First-principles data

Se54S34Ge12 glass by DFT-r2SCAN (remark: a learned potential made the glass) → static dielectric constant 6.781
amorphous Al89Y11 oxide by DFT-r2SCAN (remark: a learned potential made the glass) → static dielectric constant 9.318
Si0.67Al0.23Zr0.1O1.26N0.42 glass by DFT-r2SCAN (remark: a learned potential made the glass) → static dielectric constant 7.211
Al0.76Hf0.17Si0.07O1.43N0.12 glass by DFT-r2SCAN (remark: a learned potential made the glass) → static dielectric constant 10.880
SiO2–ZnO–B2O3 glass (63.8 mol% SiO2, 28.1 mol% ZnO, 8.1 mol% B2O3) by DFT-r2SCAN (remark: a learned potential made the glass) → static dielectric constant 5.181
amorphous Al63Ca37 oxide by DFT-r2SCAN (remark: a learned potential made the glass) → static dielectric constant 9.481
Hf0.79Al0.13Zr0.08O1.2N0.49 glass by DFT-r2SCAN (remark: a learned potential made the glass) → static dielectric constant 22.385
HfO2–La2O3–Al2O3 glass (61.1 mol% HfO2, 25.7 mol% La2O3, 13.2 mol% Al2O3) by DFT-r2SCAN (remark: a learned potential made the glass) → static dielectric constant 19.354
TiO2-La2O3-Nb2O5 glass (molar ratio 88.3:7.3:4.5) by DFT-r2SCAN (remark: a learned potential made the glass) → static dielectric constant 32.048
ZnO-doped In2O3 glass (13.1 mol% ZnO) by DFT-r2SCAN (remark: a learned potential made the glass) → static dielectric constant 15.518
SnO2–Ga2O3–HfO2–SiO2 glass (68.9 mol% SnO2, 11.1 mol% Ga2O3, 11.1 mol% HfO2, 8.9 mol% SiO2) by DFT-r2SCAN (remark: a learned potential made the glass) → static dielectric constant 13.958
amorphous La47Ga29W14Si10 oxide by DFT-r2SCAN (remark: a learned potential made the glass) → static dielectric constant 17.589